| crystal | space group | case | method | remark | highest zone-center phonon frequency [cm⁻¹] |
|---|---|---|---|---|---|
| Cu2InScSe3S | P1, no. 1 | - | r2SCAN | without LO-TO splitting | 344 |
| Ag5BiF8 | C2/m | - | PBEsol | without LO-TO splitting | 398 |
| NaLaAuBi | F-43m, no. 216 | - | PBEsol | without LO-TO splitting | 160 |
| NbTa2C2 | R-3m, no. 166 | - | PET-OMAD-S (machine-learned potential) | without LO-TO splitting | 630 |
| Ta2CoAl3 | R-3m, no. 166 | +1% axial strain in the [11-20] direction | PBEsol | without LO-TO splitting | 544 |
| ordered Ga0.8Al0.2Sb | I-4, no. 82 | - | PET-OMAD-S (machine-learned potential) | without LO-TO splitting | 301 |
| NaIrTe2 | P6_3/mmc, no. 194 | - | PBE0 | without LO-TO splitting | 192 |
| MnCo | Pmma, no. 51 | biaxial ε∥ = +0.5%, (001) plane | MEAM (force field) | without LO-TO splitting | 249 |
| BaAgSi3 | I4mm, no. 107 | - | SevenNet-0 (machine-learned potential) | without LO-TO splitting | 288 |
| BaSrAg2Zn2 | P-3m1 | - | HSE06 | without LO-TO splitting | 127 |
| Ta4Cr3 | P6/mmm, no. 191 | - | PET-OMat-S (machine-learned potential) | without LO-TO splitting | 312 |
| MgZn2O3 | Imm2, no. 44 | - | PBEsol | without LO-TO splitting | 534 |